| Crystal | Symmetry | Method | Remark | ΔH_f [eV atom⁻¹] |
|---|---|---|---|---|
| TeSe | C2 | DFT-PBEsol | - | -0.02 |
| GaAl₂BN₄ | Cm | PET-MAD-S 1.6+D3(BJ) (machine-learned potential) | - | -0.93 |
| titanium orthosilicate | F4̄3m | RPBE | - | -2.73 |
| Ta₂WMoS₈ | Cm | DFT-r2SCAN | doubtful: it includes the strain energy of another functional's geometry | -1.08 |
| WMnB₈ | P2/m | DFT (LDA) | doubtful: it includes the strain energy of another functional's geometry | -0.21 |
| In₄SbP₃ | P4̄3m | RPBE | doubtful: it includes the strain energy of another functional's geometry | -0.19 |
| Cu₃Al₃N₂F₆ | P4̄m2 | DFT-PBE | - | -1.62 |
| Eu3PBi | P-6m2 | DFT-r2SCAN | - | -0.93 |